Calculated properties

## Na2Te (111) (Fm-3m) on MoTe2 (0001) (P63/mmc)
r2SCAN+rVV10 results
work of separation: 0.251 J/m²
shortest distance across: 3.22 Å
interface dipole: -0.316 eV

## ZrTe3 (001) (P21/m) on Ru (0001) (P63/mmc)
r2SCAN+rVV10 results
work of separation: 1.83 J/m²
shortest distance across: 2.65 Å
contact potential: -0.127 eV

## Ar (100) (Fm-3m) on Ca4As2O (001) (I4/mmm)
r2SCAN+rVV10 results
work of separation: 0.142 J/m²
shortest distance across: 3.67 Å
interface dipole: -0.309 eV

## I4/mmm K2HgO2(001) on P63/mmc GaSe(0001)
r2SCAN+rVV10 results
work of separation: 0.202 J/m²
shortest distance across: 3.39 Å
interface dipole: -0.783 eV

## I4/mmm In(001) on Pm-3m NbO(100)
r2SCAN+rVV10 results
work of separation: 2.51 J/m²
shortest distance across: 2.83 Å
contact potential: 1.09 eV

## Ti2AlN (0001) (P63/mmc) on PtSi (011) (Pnma)
r2SCAN+rVV10 results
work of separation: 3.97 J/m²
shortest distance across: 2.42 Å
contact potential: -0.138 eV

## AgScO2 (0001) (R-3m) on BaO2 (001) (I4/mmm)
r2SCAN+rVV10 results
work of separation: 0.975 J/m²
shortest distance across: 2.13 Å
interface dipole: -0.275 eV

## Pt (100) (Fm-3m) on Tl (10-10) (P63/mmc)
r2SCAN+rVV10 results
work of separation: 2.92 J/m²
shortest distance across: 2.75 Å
contact potential: 2.27 eV

## ZrO2 (110) (Fm-3m) on BaSnO3 (110) (Pm-3m)
r2SCAN+rVV10 results
work of separation: 1.75 J/m²
shortest distance across: 1.98 Å
interface dipole: -0.614 eV

## SrTa2O6 (100) (Pnma) on CuInS2 (110) (I-42d), fit 2
r2SCAN+rVV10 results
work of separation: 0.888 J/m²
shortest distance across: 2.15 Å
interface dipole: -1.70 eV

## Y3Ge4 (001) (Cmcm) on TiH2 (101) (I4/mmm)
r2SCAN+rVV10 results
work of separation: 1.81 J/m²
shortest distance across: 2.23 Å
contact potential: -0.151 eV

## Cmc21 Sr2Nb2O7(010) on Fd-3m Si(100), fit 4
r2SCAN+rVV10 results
work of separation: 1.10 J/m²
shortest distance across: 1.68 Å
interface dipole: -1.18 eV